Within r2SCAN, Ga₄InPAs₄ (R3m) (under an applied pressure of 1 GPa) (remark: without LO-TO splitting) is found to have an ω_max(Γ) of 367 cm⁻¹.

Within PET-OMAD-S (machine-learned potential), GaPt₂LaGe (I4mm) (remark: without LO-TO splitting) is found to have an ω_max(Γ) of 222 cm⁻¹.

Within PET-OMat-S (machine-learned potential), Ga₄AgRu₂ (I4/mmm) (remark: without LO-TO splitting) is found to have an ω_max(Γ) of 237 cm⁻¹.

AlCoIrZr (F4̄3m) was studied in r2SCAN (remark: without LO-TO splitting), where its ω_max(Γ) equals 284 cm⁻¹.

Ta₂Se (P4/nmm) (-2.4% [110] uniaxial strain, lateral dimensions fixed) was studied in HSE06+D3(BJ) (remark: without LO-TO splitting), where its ω_max(Γ) equals 245 cm⁻¹.

Pb₅STe₄ (R3m) was studied in r2SCAN (remark: without LO-TO splitting), where its ω_max(Γ) equals 209 cm⁻¹.

Cr₃Ta₄ (I4/mmm) was studied in r2SCAN (remark: without LO-TO splitting), where its ω_max(Γ) equals 285 cm⁻¹.

SrBa₂Cl₆ (P6̄2m) was studied in PBE0-1/3+SOC (remark: without LO-TO splitting), where its ω_max(Γ) equals 226 cm⁻¹.

Within PBEsol, Mg2HgZn5Se8 (P3m1) (on the lattice of Mg2HgZn5S8) (remark: without LO-TO splitting) is found to have an ω_max(Γ) of 402 cm⁻¹.

Cd₂AgSc (Fm3̄m) was studied in r2SCAN (remark: without LO-TO splitting), where its ω_max(Γ) equals 209 cm⁻¹.

Ag₃Cu (P6̄m2) was studied in HSE06 (remark: without LO-TO splitting), where its ω_max(Γ) equals 175 cm⁻¹.

Within r2SCAN+D4, Na2LaTlI6 (R3) (remark: without LO-TO splitting) is found to have an ω_max(Γ) of 149 cm⁻¹.

Within PBEsol, In₄PdNi (P4/mmm) (remark: without LO-TO splitting) is found to have an ω_max(Γ) of 187 cm⁻¹.

LaGaSe2 (P21) (+2% biaxial strain in the (001) plane) was studied in HSE06 (remark: without LO-TO splitting), where its ω_max(Γ) equals 224 cm⁻¹.

Cu3SbSe4 (I-42m) was studied in r2SCAN (remark: without LO-TO splitting), where its ω_max(Γ) equals 205 cm⁻¹.

Within PET-OMAD-S (machine-learned potential), InB3Sb2As2 (R3m) (remark: without LO-TO splitting) is found to have an ω_max(Γ) of 626 cm⁻¹.

Within PBEsol, K2TlInI4 (P2/m) (remark: without LO-TO splitting) is found to have an ω_max(Γ) of 114 cm⁻¹.

Within HSEsol, Bi₂Sc₃Se (Immm) (remark: without LO-TO splitting) is found to have an ω_max(Γ) of 235 cm⁻¹.

Within HSE12, Al₂Pd (Fm3̄m) (shear strain of +2.25% between the [110] and [001] directions) (remark: without LO-TO splitting) is found to have an ω_max(Γ) of 280 cm⁻¹.

RbIrTe2 (P63/mmc) (on the lattice of CsIrTe2) was studied in PBEsol (remark: without LO-TO splitting), where its ω_max(Γ) equals 174 cm⁻¹.

Within PET-OMAD-S (machine-learned potential), In₄NAs₂P (R3m) (remark: without LO-TO splitting) is found to have an ω_max(Γ) of 489 cm⁻¹.

Within SevenNet-l3i5 (machine-learned potential), Al₂In₅As₄Sb₃ (R3m) (remark: without LO-TO splitting) is found to have an ω_max(Γ) of 325 cm⁻¹.

Si₃C (P3̄m1) (under uniaxial strain of +1% in the [112̄0] direction) was studied in HSE06 (remark: without LO-TO splitting), where its ω_max(Γ) equals 777 cm⁻¹.

Within r2SCAN+rVV10, Cd2ICl3 (Cm) (remark: without LO-TO splitting) is found to have an ω_max(Γ) of 226 cm⁻¹.